Simulation summary

AgScSe2 (No. 166), temperature: 600, bands: hse06, carriers: electrons, doping: 19 | AMSET without the carriers' screening of phonons (r²SCAN's bands fitted to HSE06's, with spin-orbit coupling) | n-type carrier mobility at 600 K computed with AMSET 4 cm²/(V s) | AMSET-calculated n-type mobility at 600 K along the axis with the second-highest mobility 6 cm²/(V s) | ratio of POP to total scattering rate for electrons in the pristine crystal at T = 600 K 96 % | electron POP scattering rate at 600 K (undoped crystal) 331.6 per ps | electron mobility at n = 10¹⁹ cm⁻³ and 600 K (AMSET) 4 cm²/(V s) | AMSET n-type conductivity at 600 K for n = 10¹⁹ cm⁻³ 7.00 S/cm
LiScTe2 (R-3m), temperature: 600, bands: hse06, carriers: electrons, doping: 19 | AMSET without the carriers' screening of phonons (r²SCAN's bands fitted to HSE06's, with spin-orbit coupling) | n-type carrier mobility at 600 K computed with AMSET 18 cm²/(V s) | AMSET-calculated n-type mobility at 600 K along the axis with the second-highest mobility 21 cm²/(V s) | ratio of POP to total scattering rate for electrons in the pristine crystal at T = 600 K 98 % | electron POP scattering rate at 600 K (undoped crystal) 182.8 per ps | electron mobility at n = 10¹⁹ cm⁻³ and 600 K (AMSET) 17 cm²/(V s) | AMSET n-type conductivity at 600 K for n = 10¹⁹ cm⁻³ 27 S/cm
LiSrP (No. 194), temperature: 600, bands: hse06, carriers: electrons, doping: 19 | AMSET without the carriers' screening of phonons (r²SCAN's bands fitted to HSE06's, with spin-orbit coupling) | n-type carrier mobility at 600 K computed with AMSET 13 cm²/(V s) | AMSET-calculated n-type mobility at 600 K along the axis with the second-highest mobility 17 cm²/(V s) | ratio of POP to total scattering rate for electrons in the pristine crystal at T = 600 K 96 % | electron POP scattering rate at 600 K (undoped crystal) 250.8 per ps | electron mobility at n = 10¹⁹ cm⁻³ and 600 K (AMSET) 12 cm²/(V s) | AMSET n-type conductivity at 600 K for n = 10¹⁹ cm⁻³ 20 S/cm